PBEsol on r²SCAN geometries gives an extra Co atom in amorphous SiOCN with 11% H (charge 0, mean over cells) (remark: not checked against measurements; the glass is a bond-switching model; a lower path may be missing) a barrier to migrate 10 Å from its lowest site of 2.37 eV.

r2SCAN meta-GGA gives a single interstitial Co atom in a-HfO2 (charge 0, mean over cells) (remark: not checked against measurements; a learned potential made the glass; a lower path may be missing) a barrier to migrate 10 Å from its lowest site of 1.94 eV.

HSE06 on r²SCAN geometries predicts that a single Co impurity atom in fluorosilicate glass (FSG) (SiOF) with 7% F (charge 0, mean over cells) (remark: not checked against measurements; the glass is a bond-switching model) has a barrier to migrate 10 Å from its lowest site of 1.17 eV.

DD-PBE0 on r²SCAN geometries predicts that a single Li impurity atom in fluorosilicate glass (FSG) (SiOF) with 7% F (charge +1, mean over cells) (remark: not checked against measurements; the glass is a bond-switching model) has a barrier to migrate 10 Å from its lowest site of 0.70 eV.

r²SCAN+rVV10 on r²SCAN geometries gives a single Cu impurity atom in fluorosilicate glass (FSG) (SiOF) with 7% F (charge +1, mean over cells) (remark: not checked against measurements; the glass is a bond-switching model) a barrier to migrate 10 Å from its lowest site of 0.62 eV.

DD-PBE0 on r²SCAN geometries gives a single Li atom inserted into an organosilicate glass network (SiCOH) with a 2:3 ratio of methyl groups to Si atoms (charge +1, mean over cells) (remark: not checked against measurements; the glass is a bond-switching model) a barrier to migrate 10 Å from its lowest site of 0.84 eV.

r2SCAN meta-GGA gives an extra Al atom in amorphous Y2O3 (charge +3, mean over cells) (remark: not checked against measurements; a learned potential made the glass; may be too low, as a lower state was found) a barrier to migrate 10 Å from its lowest site of 3.81 eV.

r2SCAN meta-GGA predicts that a single interstitial Be atom in a-SiO2 (charge 0, mean over cells) (remark: not checked against measurements; a learned potential made the glass; an electronic state is unsure; a lower path may be missing) has a barrier to migrate 10 Å from its lowest site of 3.89 eV.

HSE06 on r²SCAN geometries gives a single interstitial Ru atom in a-Si4O5N2 (charge +1, mean over cells) (remark: not checked against measurements; a learned potential made the glass) a barrier to migrate 10 Å from its lowest site of 1.90 eV.

r2SCAN meta-GGA predicts that a single interstitial Ga atom in a-Si3N4 (charge +1, mean over cells) (remark: not checked against measurements; a learned potential made the glass; an electronic state is unsure; the guest binds to a flaw of the glass in some cells; a lower path may be missing) has a barrier to migrate 10 Å from its lowest site of 4.60 eV.

PBEsol on r²SCAN geometries gives borosilicate glass with four B for every 15 Si, containing one interstitial Li atom (charge 0, mean over cells) (remark: not checked against measurements; the glass is a bond-switching model; charge or spin leaves the guest in some cells; a lower path may be missing) a barrier to migrate 10 Å from its lowest site of 0.98 eV.

HSE06 on r²SCAN geometries gives a single Ru impurity atom in fluorosilicate glass (FSG) (SiOF) with 7% F (charge 0, mean over cells) (remark: not checked against measurements; the glass is a bond-switching model) a barrier to migrate 10 Å from its lowest site of 1.13 eV.

DD-PBE0 on r²SCAN geometries gives an extra Al atom in amorphous MgAl2O4 (charge 0, mean over cells) (remark: not checked against measurements; a learned potential made the glass; charge or spin leaves the guest in some cells; an electronic state is unsure) a barrier to migrate 10 Å from its lowest site of 2.54 eV.

r2SCAN meta-GGA predicts that an extra Al atom in borosilicate glass with four B to 15 Si (charge +1, mean over cells) (remark: not checked against measurements; the glass is a bond-switching model) has a barrier to migrate 10 Å from its lowest site of 2.65 eV.

DD-PBE0 on r²SCAN geometries gives an extra Al atom in porous organosilicate glass (SiCOH) with two methyl groups to three Si (charge 0, mean over cells) (remark: not checked against measurements; the glass is a bond-switching model; a lower path may be missing) a barrier to migrate 10 Å from its lowest site of 2.64 eV.

r²SCAN+rVV10 on r²SCAN geometries predicts that a single interstitial K atom in a-La2O3 (charge +1, mean over cells) (remark: not checked against measurements; a learned potential made the glass; a lower path may be missing; a saddle is unconfirmed) has a barrier to migrate 10 Å from its lowest site of 3.07 eV.

r²SCAN+rVV10 on r²SCAN geometries predicts that a single interstitial Ba atom in a-SiO2 (charge +2, mean over cells) (remark: not checked against measurements; a learned potential made the glass; a lower path may be missing) has a barrier to migrate 10 Å from its lowest site of 1.48 eV.

r2SCAN meta-GGA gives an extra Cu in BPSG doped at 3 B and 2 P per 14 Si (charge +1, mean over cells) (remark: not checked against measurements; the glass is a bond-switching model; a lower path may be missing) a barrier to migrate 10 Å from its lowest site of 1.72 eV.

HSE06 on r²SCAN geometries gives a single interstitial Co atom in a-Al2O3 (charge +2, mean over cells) (remark: not checked against measurements; a learned potential made the glass) a barrier to migrate 10 Å from its lowest site of 2.81 eV.

r²SCAN+rVV10 on r²SCAN geometries gives one excess Cu atom in amorphous Si-rich silicon nitride (SiN) hydrogenated to 13 at.% H (charge 0, mean over cells) (remark: not checked against measurements; the glass is a bond-switching model; the guest binds to a flaw of the glass in some cells) a barrier to migrate 10 Å from its lowest site of 1.39 eV.

r²SCAN+rVV10 on r²SCAN geometries predicts that an extra Li atom in amorphous SiO2 of low density (charge +1, mean over cells) (remark: not checked against measurements; the glass is a bond-switching model) has a barrier to migrate 10 Å from its lowest site of 0.65 eV.

r²SCAN+rVV10 on r²SCAN geometries gives an K atom dissolved interstitially in amorphous SiBCN with 8% H content (charge +1, mean over cells) (remark: not checked against measurements; the glass is a bond-switching model; the guest binds to a flaw of the glass in some cells) a barrier to migrate 10 Å from its lowest site of 1.50 eV.

HSE06 on r²SCAN geometries gives a single interstitial Mg atom in a-Zr2Al2O7 (charge +2, mean over cells) (remark: not checked against measurements; a learned potential made the glass) a barrier to migrate 10 Å from its lowest site of 2.62 eV.

PBEsol on r²SCAN geometries gives a single interstitial Zn atom in a-CaMgSi2O6 (charge +2, mean over cells) (remark: not checked against measurements; a learned potential made the glass) a barrier to migrate 10 Å from its lowest site of 1.78 eV.

PBEsol on r²SCAN geometries gives a single interstitial Pb atom in a-Si3N4 (charge 0, mean over cells) (remark: not checked against measurements; a learned potential made the glass; the guest binds to a flaw of the glass in some cells; a lower path may be missing) a barrier to migrate 10 Å from its lowest site of 6.66 eV.

PBEsol on r²SCAN geometries predicts that a single interstitial Al atom in a-HfSiO4 (charge +1, mean over cells) (remark: not checked against measurements; a learned potential made the glass) has a barrier to migrate 10 Å from its lowest site of 2.44 eV.

DD-PBE0 on r²SCAN geometries predicts that an added Cu atom in a-SiCN:H (H content 39 at.%) (charge +1, mean over cells) (remark: not checked against measurements; the glass is a bond-switching model) has a barrier to migrate 10 Å from its lowest site of 1.35 eV.

r2SCAN meta-GGA predicts that a single interstitial Al atom in a-SiO2 (charge 0, mean over cells) (remark: not checked against measurements; a learned potential made the glass; a lower path may be missing; charge or spin leaves the guest in some cells) has a barrier to migrate 10 Å from its lowest site of 2.65 eV.

PBEsol on r²SCAN geometries gives a single interstitial Sb atom in a-Si3N4 (charge 0, mean over cells) (remark: not checked against measurements; a learned potential made the glass; a saddle is unconfirmed; the guest binds to a flaw of the glass in some cells; an electronic state is unsure; a lower path may be missing) a barrier to migrate 10 Å from its lowest site of 5.05 eV.

HSE06 on r²SCAN geometries gives an extra Ge atom in amorphous InGaZnO4 (charge +4, mean over cells) (remark: not checked against measurements; a learned potential made the glass; a saddle is unconfirmed; a lower path may be missing) a barrier to migrate 10 Å from its lowest site of 5.35 eV.

PBEsol on r²SCAN geometries gives an extra Cu atom in amorphous GeSe (charge 0, mean over cells) (remark: not checked against measurements; a learned potential made the glass; charge or spin leaves the guest in some cells; an electronic state is unsure) a barrier to migrate 10 Å from its lowest site of 0.82 eV.

PBEsol on r²SCAN geometries gives an extra K atom in amorphous Na2Si2O5 (charge +1, mean over cells) (remark: not checked against measurements; a learned potential made the glass) a barrier to migrate 10 Å from its lowest site of 0.99 eV.